compound; symmetry; system; functional; result
AgCuAs2Te2; Pmn2_1; -; DFT-PBE; D(E) averaged from about 0.4 eV below to about 0.4 eV above E_F 0.245 states/eV per atom
LuBiAl2O6; R3; Ge substituting for Bi, 1 in 4; DFT-PBE; "theoretical maximum bandgap in the neighbourhood of the Fermi energy 1.936 eV; theoretical HOMO-LUMO energy gap ΔE_HL 0.401 eV"
(111)-oriented antifluorite potassium selenide surface; -; d_slab = 12.9 Å; HSE06@PBE; theoretical min. direct gap 3.036 eV
copper; -; slab cut parallel to the (111) plane, ~10 Å thick, outermost Cu replaced by In; DFT-r2SCAN; D(E) averaged from about 0.2 eV below to about 0.2 eV above E_F 0.272 states/eV per atom
GeSiO3; R-3; -; DFT (LDA); theoretical E_gap 2.76 eV
GaAlNP; R3m; (11-20) surface, 6.9 Å film; PET-MAD-S 1.6 (machine-learned potential); surface energy σ 0.58 J/m²
Cu2SeTe; Pmm2; sheet, 3 layers; PBE+D3(BJ); theoretical E_gap 0.00 eV
Na2ZnSe2; Ibam; N incorporated on the Se sublattice, dopant: N, 25%; DFT-r2SCAN; "net magnetic moment of the simulation cell (spin only) 1 μB; highest spin magnetic moment among all atomic sites 0.570 μB"